amorphous oxide with a metal composition of In:Ga:Zn = 1:4:1, O atom (bonded to 1 In and 2 Ga at 1.82 to 2.11 Å), defect-free, quenched sample 2; HSE06 on r²SCAN geometries (remark: such values missed their lab check; a learned potential made the glass); quadrupole coupling C_Q of ¹⁷O: 3.64 MHz
low-density amorphous structure of InGaZnO4 at 5.53 grams per cubic centimetre, O atom (bonded to 2 In and 2 Zn at 1.91 to 2.29 Å), defect-free, quenched sample 1; r²SCAN with semicore states (remark: such values missed their lab check; a learned potential made the glass); quadrupole coupling C_Q of ¹⁷O: -1.96 MHz
In-Ga-O in the amorphous phase (In:Ga at. ratio 1:2), O atom (bonded to 1 In and 2 Ga at 1.85 to 2.16 Å), defect-free, quenched sample 1; LAK on r²SCAN geometries (remark: such values missed their lab check; a learned potential made the glass); quadrupole coupling C_Q of ¹⁷O: 5.57 MHz
amorphous oxide with a metal composition of In:Ga:Zn = 3:1:1, O atom (bonded to 2 In and 1 Ga at 1.82 to 2.23 Å), defect-free, quenched sample 4; HSE06 on r²SCAN geometries (remark: such values missed their lab check; a learned potential made the glass; the sign means little, as η is near 1); quadrupole coupling C_Q of ¹⁷O: 3.23 MHz
Ga-Zn-O in the amorphous phase (Ga:Zn at. ratio 1:5), O atom (bonded to 4 Zn; to 5 Zn without the defect; 3.94 Å from the defect) at an O vacancy holding one H (charge -1; as H on metal; the missing O was bonded to 4 Zn; nearest metals Zn at 1.8 Å, Zn at 1.8 Å, Zn at 2.2 Å, Zn at 2.7 Å and Zn at 3.3 Å); LAK on r²SCAN geometries (remark: such values missed their lab check; a learned potential made the glass; metals trap two of the electrons, and in HSE06 such forms are almost never as stable as charge +1; the sign means little, as η is near 1); quadrupole coupling C_Q of ¹⁷O: -1.92 MHz
Ga-Zn-O in the amorphous phase (Ga:Zn at. ratio 1:1), O atom (bonded to 1 Ga and 3 Zn; 1.96 Å from the defect) at an O vacancy (charge +2; the missing O was bonded to 1 Ga and 3 Zn; nearest metals Ga at 2.1 Å, Zn at 2.2 Å, Zn at 2.2 Å, Zn at 2.2 Å and Ga at 3.0 Å); LAK on r²SCAN geometries (remark: such values missed their lab check; a learned potential made the glass; includes a lasting rearrangement of the glass); quadrupole coupling C_Q of ¹⁷O: -3.75 MHz
amorphous In-Zn oxide (In:Zn = 1:3), O atom (bonded to 1 In and 3 Zn at 1.92 to 2.11 Å), defect-free, quenched sample 3; LAK on r²SCAN geometries (remark: such values missed their lab check; a learned potential made the glass); quadrupole coupling C_Q of ¹⁷O: 2.18 MHz
amorphous In-Ga-Zn oxide (In:Ga:Zn = 2:1:2), O atom (bonded to 1 In, 1 Ga and 1 Zn; 3.58 Å from the defect) at an O vacancy (charge +2; the missing O was bonded to 3 In; nearest metals In at 2.5 Å, In at 2.5 Å, In at 2.5 Å, In at 3.3 Å and Zn at 3.4 Å); HSE06 on r²SCAN geometries (remark: such values missed their lab check; a learned potential made the glass; includes a lasting rearrangement of the glass); quadrupole coupling C_Q of ¹⁷O: -2.90 MHz
amorphous oxide with a metal composition of In:Ga:Zn = 2:1:1, O atom (neighbours Ga at 1.89 Å (which has 4 O), In at 2.07 Å (4 O), In at 2.30 Å (6 O); 2.07 Å from the defect) at an O vacancy (charge +2; the missing O was bonded to 4 In; nearest metals In at 2.1 Å, In at 2.2 Å, In at 2.6 Å, In at 2.9 Å and In at 3.5 Å); LAK on r²SCAN geometries (remark: such values missed their lab check; a learned potential made the glass); quadrupole coupling C_Q of ¹⁷O: 5.99 MHz; field-gradient asymmetry η: 0.46
amorphous oxide with a metal composition of In:Ga:Zn = 3:1:2, O atom (bonded to 1 In and 3 Zn; 3.49 Å from the defect) at interstitial H (charge -1; as a hydroxyl; nearest metals Zn at 2.3 Å, In at 2.4 Å, In at 2.7 Å, In at 2.8 Å and In at 3.0 Å); HSE06 on r²SCAN geometries (remark: such values missed their lab check; a learned potential made the glass; metals trap two of the electrons, and in HSE06 such forms are almost never as stable as charge +1; includes a lasting rearrangement of the glass); quadrupole coupling C_Q of ¹⁷O: -2.38 MHz
amorphous In-Ga-Zn oxide (In:Ga:Zn = 1:3:2), O atom (bonded to 2 Ga and 1 Zn; 3.85 Å from the defect) at interstitial H (charge +1; as a hydroxyl; nearest metals Zn at 2.4 Å, Ga at 2.4 Å, In at 2.7 Å, Zn at 3.1 Å and In at 3.1 Å); r²SCAN (remark: such values missed their lab check; a learned potential made the glass); quadrupole coupling C_Q of ¹⁷O: 5.37 MHz; field-gradient asymmetry η: 0.55
In-Ga-O in the amorphous phase (In:Ga at. ratio 1:1), O atom (bonded to 3 In; 3.11 Å from the defect) at interstitial H (charge -1; as a hydroxyl; nearest metals Ga at 2.6 Å, In at 2.6 Å, In at 2.6 Å, In at 2.7 Å and In at 3.2 Å); HSE06 on r²SCAN geometries (remark: such values missed their lab check; a learned potential made the glass; it may ionize in a larger cell; metals trap two of the electrons, and in HSE06 such forms are almost never as stable as charge +1; the sign means little, as η is near 1); quadrupole coupling C_Q of ¹⁷O: 3.89 MHz
amorphous oxide with a metal composition of In:Ga:Zn = 10:1:1, O atom (bonded to 2 In and 1 Ga at 1.84 to 2.08 Å), defect-free, quenched sample 4; HSE06 on r²SCAN geometries (remark: such values missed their lab check; a learned potential made the glass); quadrupole coupling C_Q of ¹⁷O: 6.15 MHz
amorphous oxide with a metal composition of In:Ga:Zn = 1:1:4, O atom (bonded to 1 Ga and 3 Zn; 2.85 Å from the defect) at an O vacancy holding one H (charge -1; as H on metal; the missing O was bonded to 1 Ga and 2 Zn; nearest metals Zn at 1.6 Å, Zn at 1.7 Å, Zn at 2.1 Å, Zn at 2.2 Å and Zn at 3.3 Å); LAK on r²SCAN geometries (remark: such values missed their lab check; a learned potential made the glass; it may ionize in a larger cell; metals trap two of the electrons, and in HSE06 such forms are almost never as stable as charge +1; includes a lasting rearrangement of the glass); quadrupole coupling C_Q of ¹⁷O: 2.28 MHz
amorphous oxide with a metal composition of In:Ga:Zn = 1:3:6, O atom (bonded to 1 Ga and 2 Zn; 3.24 Å from the defect) at interstitial H (charge +1; as a hydroxyl; nearest metals Zn at 2.5 Å, Zn at 2.5 Å, Zn at 2.5 Å, In at 2.6 Å and Zn at 3.1 Å); r²SCAN (remark: such values missed their lab check; a learned potential made the glass); quadrupole coupling C_Q of ¹⁷O: 5.20 MHz; field-gradient asymmetry η: 0.62
amorphous oxide with a metal composition of In:Ga:Zn = 2:1:3, O atom (bonded to 1 In and 3 Zn at 1.94 to 2.12 Å), defect-free, quenched sample 1; HSE06 on r²SCAN geometries (remark: such values missed their lab check; a learned potential made the glass); quadrupole coupling C_Q of ¹⁷O: 3.86 MHz
amorphous oxide with a metal composition of In:Ga:Zn = 4:2:3, O atom (bonded to 2 In and 1 Ga; 2.91 Å from the defect) at interstitial H (charge -1; as a hydroxyl; nearest metals In at 2.4 Å, In at 2.5 Å, Ga at 2.9 Å, Ga at 2.9 Å and In at 3.1 Å); LAK on r²SCAN geometries (remark: such values missed their lab check; a learned potential made the glass; it may ionize in a larger cell; metals trap two of the electrons, and in HSE06 such forms are almost never as stable as charge +1; includes a lasting rearrangement of the glass); quadrupole coupling C_Q of ¹⁷O: 4.94 MHz
amorphous oxide with a metal composition of In:Ga:Zn = 5:1:6, O atom (of a hydroxyl; neighbours Zn at 2.05 Å (which has 4 O), Zn at 2.06 Å (5 O), In at 2.18 Å (6 O); H at 0.999 Å; 1.0 Å from the defect) at interstitial H (charge -1; as a hydroxyl; nearest metals Zn at 2.4 Å, Zn at 2.5 Å, Zn at 2.5 Å, Ga at 2.7 Å and In at 2.8 Å); HSE06 on r²SCAN geometries (remark: such values missed their lab check; a learned potential made the glass; it may ionize in a larger cell; metals trap two of the electrons, and in HSE06 such forms are almost never as stable as charge +1; includes a lasting rearrangement of the glass); quadrupole coupling C_Q of ¹⁷O: 4.07 MHz; field-gradient asymmetry η: 0.66
amorphous oxide with a metal composition of In:Ga:Zn = 3:2:1, O atom (bonded to 3 Ga; 1.75 Å from the defect) at interstitial H (charge +1; as a hydroxyl; nearest metals In at 2.4 Å, In at 2.6 Å, Ga at 2.6 Å, Ga at 2.6 Å and Zn at 2.7 Å); r²SCAN (remark: such values missed their lab check; a learned potential made the glass); quadrupole coupling C_Q of ¹⁷O: 4.72 MHz; field-gradient asymmetry η: 0.42
non-crystalline In2O3, O atom (bonded to 3 In; 3.18 Å from the defect) at an O vacancy (charge 0; the missing O was bonded to 4 In; nearest metals In at 1.6 Å, In at 1.8 Å, In at 2.4 Å, In at 2.5 Å and In at 3.7 Å); HSE06 on r²SCAN geometries (remark: such values missed their lab check; a learned potential made the glass); quadrupole coupling C_Q of ¹⁷O: 3.65 MHz
amorphous oxide with a metal composition of In:Ga:Zn = 1:1:2, O atom (bonded to 2 In and 1 Zn; 3.17 Å from the defect) at an O vacancy holding one H (charge +1; as H on metal; the missing O was bonded to 1 In, 1 Ga and 2 Zn; nearest metals Zn at 1.9 Å, Zn at 1.9 Å, In at 2.3 Å, Ga at 2.9 Å and Ga at 3.6 Å); HSE06 on r²SCAN geometries (remark: such values missed their lab check; a learned potential made the glass); quadrupole coupling C_Q of ¹⁷O: 6.90 MHz
amorphous oxide with a metal composition of In:Ga:Zn = 2:2:1, O atom (bonded to 1 In, 2 Ga and 1 Zn; to 1 In and 2 Ga without the defect; 3.43 Å from the defect) at interstitial H (charge +1; as a hydroxyl; nearest metals Zn at 2.5 Å, Zn at 2.7 Å, Ga at 2.8 Å, In at 2.8 Å and In at 2.9 Å); HSE06 on r²SCAN geometries (remark: such values missed their lab check; a learned potential made the glass); quadrupole coupling C_Q of ¹⁷O: 3.69 MHz
non-crystalline Ga2O3, O atom (bonded to 4 Ga at 1.95 to 2.22 Å), defect-free, quenched sample 3; HSE06 on r²SCAN geometries (remark: such values missed their lab check; a learned potential made the glass); quadrupole coupling C_Q of ¹⁷O: 4.55 MHz